Computed values

compound  space group  system  theory  volume [Å3/atom]
GeSi2N4  P21/m  under uniaxial strain of -1% in the [010] direction  PBEsol  11.0
WGeO4  P2/c  -  r2SCAN+rVV10  13.5
In2SeS  P-6m2  +3% biaxial strain in the (0001) plane  vdW-DF-cx  29.2
MgCd3Zn2S6  P3m1  under uniaxial strain of +1.5% in the [1-100] direction  PET-OMat-S (machine-learned potential)  23.7